Calculated properties

formula & symmetry & system & theory & result \\
\hline
aluminum arsenide & - & thin (110)-oriented layer, t ≈ 10 Å, outermost As atoms replaced with P & HSE06+D3(BJ) & calculated electronic band gap 1.46 eV \\
trigonal TiMo2NbS8 & P3m1 & Fe_Mo (site 2 of 2), substituted fraction x = 1/6 & PBE+D3(BJ) & unit cell dimension a 3.221 angstrom; c-axis lattice parameter 23.63 angstrom; average bond length at the dopant site (6 nearest neighbors) 2.317 angstrom; per-atom volume change ΔV/V0 -0.720 % \\